A15 Cr3Ir, substitutional Pb impurity at the Ir site, on 1 of 8 sublattice sites
functional: TM
remark: doubtful: it includes the strain energy of another functional's geometry
substitution energy: 2.60 eV

TaCoTe2 in P2_1/c, substitutional Se impurity at the Te site (5-fold site), on 1 of 16 sublattice sites
functional: optB88-vdW
remark: doubtful: it includes the strain energy of another functional's geometry
substitution energy: -0.47 eV

Y6PdIn2 in P-62m, substitutional Zr impurity at the Y site (14-fold site), on 1 of 18 sublattice sites
functional: MS-PBEl
remark: doubtful: it includes the strain energy of another functional's geometry
substitution energy: 0.40 eV

In3Ga5N8 in Cm, Ge substituting for In (site 2 of 3), 1 in 6
functional: MACE-MPA-0 (machine-learned potential)
substitution energy: -0.33 eV

Co in Fm-3m, Sb substituting for Co, 1 in 27
functional: HSE06
remark: doubtful: it includes the strain energy of another functional's geometry
substitution energy: 0.58 eV

L12 Pt3Ag in Pm-3m, substitutional Y impurity at the Ag site, on 1 of 8 sublattice sites
functional: r2SCAN
substitution energy: -4.02 eV

BaLa2ZnS5 in I4/mcm, substitutional Ce impurity at the La site, on 1 of 8 sublattice sites
functional: PBEsol
substitution energy: 0.73 eV

Ba2AuTe2F2 in P-4m2, substitutional Br impurity at the Te site, on 1 of 8 sublattice sites
functional: optB88-vdW
remark: doubtful: it includes the strain energy of another functional's geometry
substitution energy: -1.91 eV

CaMgTi2O6 in R3, substitutional Cu impurity at the Mg site, on 1 of 4 sublattice sites
functional: r2SCAN+D3(BJ)-ATM
substitution energy: 5.35 eV

LaPd4Ga in Cmmm, substitutional Pb impurity at the Ga site, on 1 of 6 sublattice sites
functional: PBEsol
substitution energy: 1.41 eV

B20 NiSi in P213, V substituting for Si, 1 in 16
functional: r2SCAN+SOC
substitution energy: -0.33 eV

Sr4PtAg in P4/mmm, substitutional Cd impurity at the Ag site, on 1 of 4 sublattice sites
functional: PBEsol
substitution energy: 0.21 eV

CaMnF6 in Fm-3m, Ga substituting for Mn, 1 in 4
functional: WC
remark: doubtful: it includes the strain energy of another functional's geometry
substitution energy: 2.17 eV

η-carbide-type Ti3Cu3O, substitutional C impurity at the O site, on 1 of 4 sublattice sites
functional: optPBE-vdW
remark: doubtful: it includes the strain energy of another functional's geometry
substitution energy: 3.44 eV

Pd2InSb in P-6m2, substitutional Mg impurity at the In site, on 1 of 8 sublattice sites
functional: optB88-vdW
remark: doubtful: it includes the strain energy of another functional's geometry
substitution energy: -0.21 eV

In2Al5P3As4 in R3m, Si substituting for P (next to 4 Al), 1 in 9
functional: LDA
remark: doubtful: it includes the strain energy of another functional's geometry
substitution energy: 2.35 eV